First-principles data

grain-boundary diffusion of interstitial O along the Σ3 (112)[1-10] STGB of CsCl-type RhAl by DFT (PBEsol) (remark: not checked against measurements) => migration barrier in the easiest direction minus the bulk's, plus the segregation energy -0.57 eV
diffusion of the Al self-interstitial along the coincidence interface of IrAl(110) with Ta-terminated WC-type TaN(0001), 9:16 coincidence cell, rotation angle 5.9°, TaN strained by -0.4% and -4.2% by DFT (PBEsol) (remark: the same calculation in r2SCAN missed its lab check; an idealized interface) => migration barrier in the easiest direction minus the bulk's, plus the segregation energy -2.49 eV